DD-PBE0 on HSE06 geometries run on tetragonal SrTiO3 [I4/mcm], Cu on Ti's site, charge -2, spin 1/2, about C1 symmetry, nucleus: O with 1 Ti at 1.80 Å, 1 Cu at 2.07 Å and 4 Sr at 2.60 to 2.87 Å, 2.07 Å from the atom with the most spin (remark: some of the distortion may be the host's own) finished: ¹⁷O hyperfine coupling (A_xx + A_yy + A_zz)/3 = -22.1 MHz, anisotropic ¹⁷O hyperfine coupling constant b (A∥ = a + 2b) = -5.46 MHz, electric quadrupole interaction constant eQV_zz/h of O-17 = -0.86 MHz, Voronoi spin population of the atom = 0.027 electrons
DD-PBE0 on HSE06 geometries run on cubic yttrium oxide, Y vacancy, charge -2, spin 1/2, on the Y site with 6 O at a mean 2.28 Å, about C1 symmetry, nucleus: O with 4 Y at 2.27 to 2.37 Å, 2.76 Å from the atom with the most spin (remark: this charge is never the stable one) finished: ¹⁷O hyperfine coupling (A_xx + A_yy + A_zz)/3 = -6.09 MHz, anisotropic ¹⁷O hyperfine coupling constant b (A∥ = a + 2b) = -6.94 MHz, electric quadrupole interaction constant eQV_zz/h of O-17 = -0.53 MHz, Voronoi spin population of the atom = 0.038 electrons